Al0.25Ga0.75N(0001) with an overlayer of Al2O3, N vacancy with added F (charge +2; 1.4 Å into the Al0.25Ga0.75N from the interface at the Ga face (0001) of Al0.25Ga0.75N; nearest its centre are F at 0.0 Å, Al at 1.9 Å and Ga at 2.3 Å) in a stack | PBEsol on HSE06 geometries (remark: atoms' shifts narrowly missed their lab check; one small model of the interface; the glass has partly ordered) | change in initial-state Al 2p binding energy caused by the defect at one atom 1.9 Å from its centre 1.31 eV | change in initial-state Ga 2p binding energy caused by the defect at one atom 2.3 Å from its centre 1.50 eV | change in initial-state Ga 2p binding energy caused by the defect at one atom 2.4 Å from its centre 1.61 eV | change in initial-state Ga 2p binding energy caused by the defect at one atom 2.5 Å from its centre 1.45 eV | change in initial-state O 1s binding energy caused by the defect at one atom 2.7 Å from its centre 0.76 eV | change in initial-state O 1s binding energy caused by the defect at one atom 2.9 Å from its centre 1.17 eV
O vacancy with added F near the interface of amorphous Al2O3 on β-Ga2O3(-201), 6.0 Å from interface 1 on the β-Ga2O3 side | HISS (remark: one site in one model; shallow levels aren't counted) | stable charge across the gap of β-Ga2O3 1 e
tetragonal TiSrO3 [I4/mcm], F–Al complex (F_O–Al_Ti), charge +1, spin 1/2, on the O site with 4 Sr and 2 Ti at a mean 2.49 Å, about C1 symmetry, nucleus: O with 1 Al at 1.88 Å, 1 Ti at 1.90 Å and 3 Sr at 2.75 to 2.80 Å, 2.71 Å from the atom with the most spin | PBEsol on HSE06 geometries (remark: some of the distortion may be the host's own) | ¹⁷O isotropic hyperfine coupling constant -1.39 MHz | axial component of the ¹⁷O hyperfine tensor, (A∥ − A_iso)/2 -5.15 MHz | quadrupolar coupling constant χ of oxygen-17 -0.84 MHz | spin density integrated over the atom's Voronoi cell 0.032 electrons
gaseous GaCl3(NMe3), name: trichloro(trimethylamine)gallium | binary-encounter-Bethe (BEB) theory on G0W0 levels//ωB97X-D3(BJ) (remark: not checked against measurements) | electron energy at the peak of the ionisation cross section 74 eV